DFT results

* Ti₂Pt₃ intermetallic (No. 12): EAM (force field) shear modulus (Hill average) 39.28 GPa, Young's modulus (Hill average) 110.3 GPa, Poisson's ratio (Hill average) 0.404, longitudinal speed of sound in a polycrystal 4.128 km/s, transverse speed of sound in a polycrystal 1.656 km/s, elastic Debye temperature 222.6 K
* indium scandium nitride In₅ScN₆ (No. 157): PBEsol shear modulus (Hill average) 50.43 GPa, Young's modulus (Hill average) 134.9 GPa, elastic constant C11 212.3 GPa, elastic constant C12 111.7 GPa, elastic constant C13 97.15 GPa